Calculated properties

formula	space group	system	method	remark	result
Ir2O2F3(001) surface	C2/c	film thickness 8.1 Å	r²SCAN	-	work function 5.97 eV
SrPS3	P21/c	Sb_S defect (site 1 of 3), 1 of 24 replaced	B3LYP	-	calculated widest gap near the Fermi level 1.747 eV; calculated gap between filled and empty levels 1.589 eV; net spin moment of the cell 1 μB; largest spin moment on one atom 0.292 μB
rock-salt HfC	Fm-3m	Pt_Hf defect, 1 of 16 replaced	r²SCAN	-	lattice constant a 4.628 Å; mean distance from the doped site to its 6 nearest neighbours 2.322 Å; change in volume per atom -0.842 %
Mn2Pt3Ni5	P4/mmm	-	r²SCAN	doubtful	formation energy -0.17 eV per atom
AgSbTe2	P-3m1	Ag_Sb^0 defect (site 1 of 2), relative to the pure elements, supercell of 36 atoms	r²SCAN	-	formation energy -0.76 eV
Hg2Cd4S3Te3	P1	-	PBE0-1/3	-	calculated widest gap near the Fermi level 1.699 eV; calculated gap between filled and empty levels 1.699 eV
PbZnCu2S4	Pmn21	-	r²SCAN	-	formation energy -0.47 eV per atom
PbAt2	R-3m	sheet, 3 layers	LDA	-	ionization potential 6.05 eV
FeBa3Sb2O6(10-10) surface	P-3m1	film thickness 10.0 Å	r²SCAN	not the ground state	surface energy 0.45 J/m²
open-framework Si (Si24)	Cmcm	Na substituting for Si (site 2 of 3), 1 in 36	GGA-PBEsol	-	calculated gap between filled and empty levels 0.000 eV
Sn3Mg6Sr2(10-10) surface	P-62m	film thickness 7.5 Å	r2SCAN+rVV10	doubtful: it includes the strain energy of another functional's geometry	surface energy 0.74 J/m²
L12 Ni3Si	-	Na_Si defect, 1 of 8 replaced	HSE	doubtful: it includes the strain energy of another functional's geometry	substitution energy 2.01 eV